Calculated properties

compound	space group	system	method	remark	result
isolated slab with 5 metal-atom layers built from bulk P21/c Hf<sub>0.5</sub>Zr<sub>0.5</sub>O<sub>2</sub> in the (111) orientation	-	Hf and Zr planes interleaved one by one, -3% applied biaxial strain, both faces bare	PBEsol on r²SCAN+rVV10 geometries	not checked against measurements	surface energy per unit area (mean of both faces, relative to the equally strained crystal) 1.25 J/m²; energy relative to the unstrained bulk monoclinic (P21/c) phase 425.3 meV per cation; ΔE<sub>bulk</sub> of the parent crystal at the same strain vs. the strain-free m-phase (P21/c) 65.9 meV per cation; absolute difference in E<sub>vac</sub> between the top and bottom surfaces 0.03 eV
cyclo[CH2CH2CH2CHCH] adsorbed on Si-terminated hexagonal MoSi2(10-11)	-	-	detailed balance with unit sticking on rev-vdW-DF2	this method missed its lab check on binding energies	log10 of the desorption rate constant in s⁻¹ at 200 °C 3.2; log10 of the desorption rate constant in s⁻¹ at 300 °C 5.8; log10 of the desorption rate constant in s⁻¹ at 400 °C 7.6
rhodium aluminide (RhAl)	Pm-3m	freestanding 0.63-nm-thick (110)-oriented thin film, 3 ML thick	PBEsol + non-self-consistent spin-orbit coupling on rescaled r²SCAN geometries	-	density of states at the Fermi level 0.489 states/(eV atom)
atomic hydrogen adsorbed on CoSi<sub>2</sub>(110) exposing both Co and Si atoms	-	-	rev-vdW-DF2	this method missed its lab check	E<sub>form</sub> (ref. H<sub>2</sub>(g)) -0.26 eV
PF<sub>3</sub>* dissociation to PF<sub>2</sub>* + F* on the CoSi(100) surface exposing both Co and Si	-	-	harmonic transition-state theory on RPBE//rev-vdW-DF2	-	log10 k<sub>fwd</sub> (s⁻¹) at 200 °C 3.2; log10 k<sub>fwd</sub> (s⁻¹) at 300 °C 4.8; log10 k<sub>fwd</sub> (s⁻¹) at 400 °C 6.0; log10 of the site-normalized backward rate constant in s⁻¹ at unit coverages, 300 °C 7.4; log10 of the reaction probability per gas-surface collision at 300 °C -1.2
loss of one H atom from adsorbed CH<sub>3</sub>CH<sub>2</sub>CH<sub>3</sub> to the surface, forming CH<sub>3</sub>CHCH<sub>3</sub>* and H*, on Al-terminated Al<sub>3</sub>Ti(110)	-	-	optB88-vdW//rev-vdW-DF2	the same calculation in rev-vdW-DF2 missed its lab check	reaction barrier measured from the adsorbed reactant 1.59 eV; transition-state energy relative to the gas-phase reactant 1.26 eV
third transition state in the aqueous cleavage of the Si-N bond of Si(NH2)2(OH)-N(SiH3)2 (a cluster model of silicon nitride) by acid hydrolysis with H3O⁺	-	3 further explicit waters, etchant at 1 mol/L, associative path; at this point: Si-O forms	ωB97M-V/SMD//B3LYP-D4	-	Wiberg bond order between the central Si and the leaving N 0.67; IAO charge on the central Si atom 1.77 e; IAO atomic charge on the departing N atom -1.33 e; Wiberg index of the developing Si···O bond 0.17
Sn-doped GaAs (F-43m, 6.9×10²⁰ cm⁻³, 3.12% of Ga sites substituted)	-	regularly spaced neutral dopants, constrained to the pristine r2SCAN cell, no SO coupling	HSE06 on r²SCAN geometries	this method missed its lab check; the sampled k-points may miss some valleys	E<sub>F</sub> − E<sub>V</sub> 1.950 eV; blue shift of the absorption edge 0.701 eV; conduction-electron optical mass m<sub>opt</sub> 0.201 m₀; Drude plasma frequency 2.17 eV
the gas-phase reaction Ta(vinyl)Cl4 → TaHCl4 + C2H2	-	-	CCSD(T)//PBE0-D3(BJ)	not checked against measurements	reaction enthalpy change, ΔH<sub>rxn</sub> (298 K) 167.8 kJ/mol
gaseous YCp3(PMe3)	-	-	PBE0-D3(BJ)	-	permanent dipole moment 4.21 D; energy of the highest-lying occupied molecular orbital -5.32 eV; theoretical HOMO/LUMO gap, ΔE<sub>H</sub>-L 4.86 eV; ZPE 962.2 kJ/mol; molar entropy under standard conditions of pressure, 298 K 628 J/(mol K); strongest IR band position (harmonic) 791 1/cm
monoclinic ZrO2	P21/c	Cl on O's site, charge +2, spin 1/2, on the O site with 3 Zr at a mean 2.09 Å, about C1 symmetry, nucleus: O with 3 Zr at 2.15 to 2.33 Å and 1 Cl at 2.40 Å, with the most spin	HSE06	this charge is never the stable one	¹⁷O principal hyperfine coupling constant (smallest in magnitude) 66.4 MHz; intermediate-magnitude principal value of the ¹⁷O hyperfine tensor 67.0 MHz; ¹⁷O HFC principal value A<sub>ii</sub> (greatest in magnitude) -275 MHz; core-polarization contribution to the ¹⁷O isotropic hyperfine coupling constant 97.9 MHz
zinc blende ZnS	-	O in an interstitial position (O<sub>i</sub>), minimum-energy geometry along the jump path	r2SCAN	not checked against measurements	minimum principal component of the elastic dipole tensor for q = 0 (positive = expansive) 2.9 eV; median of the three elastic dipole tensor eigenvalues for the defect with charge 0 (positive when the crystal tends to expand) 3.2 eV; largest eigenvalue of the defect force-dipole tensor at charge 0 (positive when the defect expands the lattice) 10.9 eV
surface monovacancy on fcc Ir(111)	-	without surface reconstruction	r2SCAN	not checked against measurements	ν<sub>HTST</sub> 57 THz; absolute value of the imaginary phonon frequency of the saddle-point configuration 2.8 THz
V_O in amorphous In-Ga-Zn-O (In:Ga:Zn = 2:1:1 at. ratio)	-	Δμ = 0 relative to ½O<sub>2</sub>, E<sub>F</sub> = CBM, sample 5 with 171 atoms	HISS	a learned potential made the glass; not checked against measurements	formation energy E^f[X^q] of the lowest-energy site, q = 0 2.11 eV
gas-phase reaction HfCl3(OEt) → HfCl3(OH) + C2H4	-	-	ωB97M-V//PBE0-D3(BJ)	not checked against measurements	reaction enthalpy change, ΔH<sub>rxn</sub> (298 K) 69.2 kJ/mol; free energy change ΔG for the reaction at 298 K, 1 bar 23 kJ/mol; free energy change ΔG for the reaction at 500 K, 1 bar -12 kJ/mol; free energy change ΔG for the reaction at 700 K, 1 bar -48 kJ/mol
substitutional nitrogen impurity (N_O) in an amorphous oxide of In and Zn in the atomic ratio 1:5	-	oxygen site, original nearest neighbors: Zn 1.94 Å, In 2.09 Å, In 2.25 Å	HSE06	a learned potential made the glass; not checked against measurements, and a related check on crystals missed; one site in one model; may include the glass's own relaxation	(+/-) transition level above the valence band 1.82 eV